Calculated properties

At the HSE12s level, WMoO4 (C2/m) shows a density of states N(E) averaged over approximately E_F ± 0.4 eV of 0.113 states/eV per atom. According to r²SCAN, a V(Al) (q = 0) center (next to 6 Al, 2 La and 4 Sc) in LaSc3Al8 (P3m1) (36-atom host supercell) has a density of states N(E) averaged over approximately E_F ± 0.4 eV of 0.591 states/eV per atom. At the GGA-PBEsol level, a neutral Ir vacancy in TaMoIr2Co4 (Amm2) (32-atom cell) shows a density of states N(E) averaged over approximately E_F ± 0.4 eV of 0.877 states/eV per atom and a largest local magnetic moment (spin contribution) of 0.436 μB. At the v2-sregTM level, TaPd9Ga2 (P4/mmm) shows a density of states N(E) averaged over approximately E_F ± 0.4 eV of 0.476 states/eV per atom. According to OFR2, Ti4SnN2O (Amm2) has a density of states N(E) averaged over approximately E_F ± 0.4 eV of 0.529 states/eV per atom. At the DFT-LDA level, SrCa11 (P4/mmm) shows a density of states N(E) averaged over approximately E_F ± 0.4 eV of 1.214 states/eV per atom. At the vdW-DF3-opt2 level, Mg4IrNiIn2 (P-6m2) shows a density of states N(E) averaged over approximately E_F ± 0.4 eV of 0.492 states/eV per atom. According to GGA-PBEsol, K substituting for Ti in γ-titanium aluminide (P4/mmm) (1 in 16) has a density of states N(E) averaged over approximately E_F ± 0.4 eV of 0.901 states/eV per atom. At the SG4 level, a V(Mo) (q = 0) center in TiMoAl4 (I-4m2) (48-atom host supercell) shows a density of states N(E) averaged over approximately E_F ± 0.4 eV of 0.572 states/eV per atom. At the HISS level, a V(Cu) (q = 0) center in BaPt3Cu2 (P6/mmm) (36-atom host supercell) shows a density of states N(E) averaged over approximately E_F ± 0.4 eV of 0.232 states/eV per atom. According to r²SCAN, a Cd(Ga) center (site 1 of 2) in Zn3Ga2Ge3N8 (Cmm2) (on 1 of 4 sublattice sites) has a density of states N(E) averaged over approximately E_F ± 0.4 eV of 0.099 states/eV per atom. At the GGA-PBEsol level, a V(Sr) (q = 0) center in SrZnSi (P63/mmc) (24-atom host supercell) shows a density of states N(E) averaged over approximately E_F ± 0.4 eV of 0.430 states/eV per atom.